Calculated properties

Within r²SCAN+rVV10, the short-circuited Zr/wz-Zn$_{0.67}$Mg$_{0.33}$O/Zr heterostructure with all layers (0001)-oriented (8 cation planes thick, ordered alloy with zigzag chains of the rarer cation, hcp Zr strained to fit the film, single domain) (remark: not checked against measurements; an interface reacted; carriers spilled into the film in r2SCAN+rVV10, so barriers and fields reflect a pinned band edge, not the interface) is found to have an out-of-plane zero-field polarization of the structure in the film's middle (counted from the layered hexagonal structure) of 85.1 μC/cm² and an electric displacement field in the film's middle of 87.1 μC/cm².
Within transition-state theory on PBEsol with r²SCAN+rVV10's prefactor, an isolated Ir adatom at the B-type step (triangular microfacet) on Os(0001) (remark: the same calculation in r2SCAN+rVV10 missed its lab check on barriers) is found to have a rate per path of hopping along the step's foot (25 °C) of 0.00047 s⁻¹, a rate per path of hopping along the step's foot (100 °C) of 0.53 s⁻¹, a rate per path of hopping along the step's foot (250 °C) of 1600 s⁻¹ and a rate per path of hopping along the step's foot (400 °C) of 130000 s⁻¹.
Within r²SCAN+rVV10//rev-vdW-DF2, SiH$_{2}$I$_{2}$* → SiHI$_{2}$* + H* on Ru/Si-terminated CsCl-type RuSi(110) with 14.4 Si/nm² preadsorbed (0.97 nm² cell) (remark: not checked against measurements; the surface itself rearranges) is found to have a reaction energy (each species adsorbed separately) of -0.51 eV.
gaseous [GaF3]2 (name: gallium trifluoride dimer) was studied in binary-encounter-Bethe (BEB) theory on G0W0 levels//ωB97X-D3(BJ) (remark: not checked against measurements), where its total electron-impact ionization cross section at 20 eV equals 1.37 Å², its total electron-impact ionization cross section at 30 eV equals 4.71 Å², its total electron-impact ionization cross section at 50 eV equals 8.76 Å², its total electron-impact ionization cross section at 70 eV equals 10.6 Å², its total electron-impact ionization cross section at 100 eV equals 11.7 Å² and its total electron-impact ionization cross section at 200 eV equals 11.2 Å².
Within PBEsol, Pca2₁ Hf$_{0.5}$Zr$_{0.5}$O$_{2}$ with Si on 3.12% and Ce on 3.12% of the cation sites (stress-free, one quasi-random Hf15Zr15SiCeO64 cell, uniform polarization reversal with the polar and spacer layers swapping roles) (remark: not checked against measurements; another path to the same state is lower) is found to have a switching barrier of 78.8 meV per formula unit.
MgZnO$_{2}$, Pmc2₁ phase, with 6.25% of O replaced by F (2.6 × 10^21 cm^-3) (ordered alloy, periodic array of neutral dopants, site beside 2 Mg and 2 Zn, at the undoped r2SCAN lattice, site symmetry m, no spin-orbit coupling) was studied in LAK on r²SCAN geometries (remark: not checked against measurements; another form is close in energy, and other methods may prefer it), where its Fermi level above the conduction band edge equals 1.513 eV.
O on N's site next to Sc on Al's site in wurtzite AlN (space group P63mc) (charge 0, spin 1/2, about C1 symmetry, nucleus: Sc with 3 N at 2.02 to 2.13 Å and 1 O at 2.14 Å, part of the defect and with the most spin) was studied in DD-PBE0 on HSE06 geometries (remark: transition-metal guests' couplings missed their lab check; the orbital term is left out, and may be large), where its isotropic ⁴⁵Sc hyperfine coupling a equals 95.6 MHz and its axial ⁴⁵Sc hyperfine coupling b (A∥ = a + 2b) equals 36.8 MHz.
Within HSE06 on r²SCAN geometries, a Zn atom (bonded to 4 O; 3.19 Å from the defect) at an O vacancy (charge +2; the missing O was bonded to 2 In and 2 Zn; nearest metals Zn at 2.3 Å, Zn at 2.4 Å, In at 2.5 Å, In at 2.6 Å and Zn at 2.9 Å) in a-InZnO (In:Zn = 1:3) (remark: such values missed their lab check; a learned potential made the glass; the sign means little, as η is near 1) is found to have a quadrupole coupling C_Q of ⁶⁷Zn of -16.7 MHz.
Within r²SCAN+rVV10 with HSE06 band edges, P$_{Sb}$ in stibnite Sb$_{2}$S$_{3}$ (on the 4c site with 6 S neighbours at a mean 2.84 Å, in the growth that favours it most, with chemical potentials relative to the elements of 0 eV for P and -0.14 eV for Sb) (remark: a lower state may be missing; not checked against measurements) is found to have a formation energy with Fermi level at valence band top (charge +2) of -0.52 eV, a formation energy with Fermi level at valence band top (charge 0) of 0.52 eV, a formation energy with Fermi level at valence band top (charge -2) of 3.52 eV and a formation energy with Fermi level in mid gap of 0.52 eV.
A H$_{i}$-Ti$_{Hf}$ pair in HfO$_{2}$ (space group Pca2$_{1}$, No. 29) (charge +2, C1 symmetry, local vibrational mode: the highest of 3, mainly a stretch of O-H) was studied in r²SCAN, where its share of the mode's kinetic energy (on the defect's H) equals 0.94 and its share of the mode's kinetic energy (on an O 0.97 Å from the defect's H) equals 0.06.
A Ti$_{Si}$-C$_{Si}$ pair in beta-Si$_{3}$N$_{4}$ (net spin 1 μB at charge -1 and 0 μB at charge -2, in a metastable form at charge -2) was studied in r²SCAN (remark: it has rearranged away from the named sites), where its mass-weighted displacement ΔQ between the charge states (-1/-2) equals 5.28 amu^½ Å and its largest displacement of an atom between the charge states (-1/-2) equals 0.60 Å.
Within harmonic transition-state theory on r²SCAN+rVV10//rev-vdW-DF2, *N$_{2}$H$_{4}$ → *NH$_{2}$NH + *H on CO*-precovered Mo(110), 7.1 CO* nm⁻² (1.12 nm² cell) (remark: the same calculation in rev-vdW-DF2 missed its lab check on clean surfaces' barriers) is found to have a log10 of the forward rate constant in s⁻¹ (200 °C) of 2.6, a log10 of the forward rate constant in s⁻¹ (300 °C) of 4.5, a log10 of the forward rate constant in s⁻¹ (400 °C) of 5.8 and a log10 of the backward rate constant in s⁻¹ (300 °C, per site at unit coverages) of -2.7.
The reaction ZrH* + F* + SiH4(g) → ZrH2* + SiH3F(g) at a top Zr atom (originally bonded to 6 F) on β-ZrF4(-111) (1.80 nm² cell) was studied in RPBE//r²SCAN+rVV10 (remark: not checked against measurements), where its reaction energy of the ligand's uptake equals 0.70 eV.
the short-circuited Ru/wz-AlN/Ru heterostructure with all layers (0001)-oriented (8 cation planes thick, hcp Ru strained to fit the film, abrupt single-domain model, with 2/3 N added for each outermost cation at its top interface, polarized toward the top interface) was studied in TASK on r²SCAN+rVV10 geometries (remark: not checked against measurements; sensitive to the k-mesh in the reference capacitor), where its shift of the top interface's electron barrier from the stoichiometric interface's equals -0.17 eV.
GaN(10$\bar{1}$0) with one OH on each top Ga and one H on each top N, after adsorption of 2.0 HCl per nm² (0.99 nm² cell) was studied in r²SCAN+rVV10, where its mean Bader charge (added Cl bonded to 1 Ga) equals -0.63 e and its mean Cl-Ga bond length (added Cl bonded to 1 Ga) equals 2.186 Å.
A surface O atom (bonded to 3 Zr, and to B of the adsorbate; 0.9 Å below the adsorbate-free surface's top heavy atom) beside intact adsorbed BF3 on hydroxylated ($\bar{1}$11) face of monoclinic-phase ZrO$_{2}$ bearing 4.5 bridging OH groups per square nanometer (coverage 0.75 per nm²) was studied in r²SCAN ΔSCF on r²SCAN+rVV10 geometries (remark: its lab check passed, but had no case like this; a bond of the surface opens), where its core-level O 1s binding energy (from the vacuum level of the adsorbate-free surface, calibrated to one measured line) equals 536.07 eV, its core-level O 1s binding-energy shift (relative to the substrate's own line) equals 1.41 eV, its initial-state part of the O 1s shift (relative to the substrate's own line) equals 0.58 eV and its final-state (screening) part of the O 1s shift (relative to the substrate's own line) equals 0.83 eV.
Within DD-PBE0 on HSE06 geometries, Ir on Ga's site in zinc-blende GaAs (space group F-43m) (charge 0, spin 1, about Cs symmetry, nucleus: As with 4 Ga at 2.45 to 2.46 Å, 6.19 Å from the atom with the most spin, mean of 4 alike) (remark: the ground state is unsure; the isotropic part lacks core polarization) is found to have an isotropic ⁷⁵As hyperfine coupling a of 34.5 MHz and an axial ⁷⁵As hyperfine coupling b (A∥ = a + 2b) of 3.54 MHz.
Within ωB97M-V//r²SCAN+rVV10, SiHMe3 adsorbed on bare hexagonal La2O3(0001) (coverage 0.83 per nm², reacted: split into SiC3H9 (on O) and H (on La), 1 Si-H bond opened) (remark: not checked against measurements; other products may be lower) is found to have a reactive adsorption energy from the gas (negative if exothermic) of -0.85 eV.
Within ωB97M-V//ωB97X-D3(BJ), the gas-phase insertion Sn(CH3)4 + SiCl2 → Sn(SiCl2CH3)(CH3)3 is found to have a Eckart tunneling factor at the highest transition state (100 °C) of 1.1, a Eckart tunneling factor at the highest transition state (200 °C) of 1, a Eckart tunneling factor at the highest transition state (300 °C) of 1 and a Eckart tunneling factor at the highest transition state (400 °C) of 1.
Within HISS, Se$_{O}$ in β-Ga$_{2}$O$_{3}$ (space group C2/m, No. 12) (on the O site with 3 Ga neighbours at a mean 1.91 Å, net spin 0 μB at charge +4 and 1 μB at charge +3, in a metastable form at charge +4) (remark: it has rearranged away from the named sites; a lower electronic state was found; one charge is never the lowest (negative U); the carrier changes its orbital on the way; such barriers missed their lab check, and real ones can be far lower) is found to have a Marcus capture barrier (electron capture at charge +4) of 0.04 eV.
Within rev-vdW-DF2, an ordered monolayer of the aminosilane C8H21NSi (O-H* + R-SiMe2(NMe2) → O-SiMe2R* + HNMe2, R = butyl) on Si(111), with one OH on each top Si atom (2.23 molecules per nm², 2 per cell) (remark: this kind of calculation missed its lab check; such tilts were far too large) is found to have a mean tilt of the tails from the surface normal of 38 degrees.
Within r²SCAN, cleavage fracture along a (100) sheet of F_i defects in Cu (space group Fm$\bar{3}$m, No. 225) (3.92 F per nm² or 1 per 4 primitive cells of the plane, neutral cell, cut between atomic planes 1.79 Å apart) (remark: not checked against measurements) is found to have a change in the rigid work of separation per F atom (from the pure crystal's) of -2.42 eV, a peak traction (in rigid separation) of 14.1 GPa and a relative change in the peak traction (from the pure crystal's) of -40.2 %.
Within harmonic transition-state theory on rev-vdW-DF2, the reaction Rh(CH2CHCHCH2)(Cp)* → Rh(cyclo[CCHCHCHCH])(CH2CHCHCH2)* + H* on Rh(111) precovered with 12.7 H per nm² (1.57 nm² cell) (remark: this method missed its lab check on clean surfaces' barriers; an adsorbate's ring lies on the surface, and has nearly left its metal; an adsorbed state may be short-lived; the barrier may be too high, as the path starts above the reactants' lowest state; may be too fast, as any rise to the separated fragments isn't counted) is found to have a log10 of the forward rate constant in s⁻¹ (200 °C) of 0.2, a log10 of the forward rate constant in s⁻¹ (300 °C) of 2.8 and a log10 of the forward rate constant in s⁻¹ (400 °C) of 4.5.
Within RPBE//rev-vdW-DF2, the reaction N2H4* → NH2NH* + H* on Ru(0001) precovered with 1.3 hfac per nm² (1.59 nm² cell, hfac: hexafluoroacetylacetonate) (remark: the clean surface's cell may differ in width) is found to have an energy of the transition state less that on the clean surface, both relative to the gas of -0.32 eV.
Within HSE06, an O$_{N}$-N$_{B}$ pair in hexagonal BN (at the measured lattice, charge 0, spin 1/2, about Cs symmetry, nucleus: B with 3 N at 1.44 to 1.45 Å, 3.25 Å from the atom with the most spin) (remark: in a test radical the isotropic part was over 25% off the all-electron value) is found to have an isotropic ¹¹B hyperfine coupling a of -0.07 MHz and an axial ¹¹B hyperfine coupling b (A∥ = a + 2b) of 0.61 MHz.
Within r²SCAN, an O atom (bonded to 2 In and 1 Ga; 3.89 Å from the defect) at interstitial H (charge -1; as H on metal; nearest metals Zn at 1.8 Å, In at 1.8 Å, Zn at 3.2 Å, Ga at 3.4 Å and Ga at 3.7 Å) in amorphous In-Ga-Zn oxide (In:Ga:Zn = 4:1:1) (remark: not checked against measurements; a learned potential made the glass; usually not the lowest form at this charge; includes a lasting rearrangement of the glass; without the cell's charged background, about 0.2 eV higher per unit of positive charge; with the core hole its sign may differ) is found to have an initial-state O 1s binding-energy shift (relative to its element's mean in the defect-free film) of 0.24 eV and an initial-state O 1s binding-energy shift (relative to the same atom without the defect) of 0.04 eV.
the gas-phase ligand-exchange reaction Ti(CH$_{3}$)Cl$_{3}$ + AlI$_{3}$ → Ti(CH$_{3}$)Cl$_{2}$I + AlClI$_{2}$ was studied in ωB97X-D3(BJ), where its Ti-I distance (new bond in the first product) equals 2.52 Å, its Ti-I Mayer bond order (new bond in the first product) equals 1.22 and its Hirshfeld charge on the Ti in the first product equals 0.39 e.
Within r²SCAN+rVV10//rev-vdW-DF2, H2O adsorbed on Ir(211) precovered with 1.6 hfac per nm² (1.82 nm² cell, hfac: hexafluoroacetylacetonate) (remark: the same calculation in rev-vdW-DF2 missed its lab check on clean surfaces; the clean surface's cell may differ in width) is found to have a change in adsorption energy from the clean surface (positive if weaker) of -0.42 eV.
InSb (F-43m) with Si on 6.25% of the In sites (9.0×10²⁰ cm⁻³) (periodic array of neutral dopants, at the undoped r2SCAN+rVV10 lattice, no spin-orbit coupling) was studied in TASK on r²SCAN geometries (remark: not checked against measurements), where its Fermi level above the conduction band edge (undoped host with as many electrons in rigid bands) equals 1.122 eV and its density of states at the Fermi level (undoped host with as many electrons in rigid bands) equals 4.5e+21 per eV per cm³.
Within r²SCAN+rVV10, the reaction Al-O + HCl → Al-Cl + H-O of one molecule with one Al-O bond in a-LaAlO$_{3}$ (at one 1.74 Å bond picked for a low transition state, with the attacked Al bonded to 4 O, and the leaving O to 2 Al and 1 La at angles of 114° and 139° to the bond) (remark: a learned potential made the glass; other bonds change too; the molecule falls apart with no barrier; the attacked bond doesn't fully break) is found to have a zero-point correction to the reaction energy (from the free gas and the empty glass) of 0.16 eV.
a Ge dangling bond with three Ge back-bonds in the near-interface region of Ge(001) covered by SiO$_{2}$ (0.7 Å into the Ge from interface 1, total charge 0, reaction: Ge• + HCl → Ge-Cl + H) was studied in HSE06 (remark: one path at one site in one model; the released atom ends up bonded, not free; an end point may not be fully relaxed; the reactants have a lower arrangement; not checked against measurements), where its reaction energy (final less initial state) equals -0.23 eV.
Within a collision-limit estimate on PBE0-D3(BJ) with Lindemann falloff, the gas-phase reaction Pt(CH3)3Cp → Pt(CH3)2Cp + CH3 (remark: not checked against measurements) is found to have a log10 of an upper bound on the rate constant in s⁻¹ (300 °C, in 100 Pa of N2) of -0.5.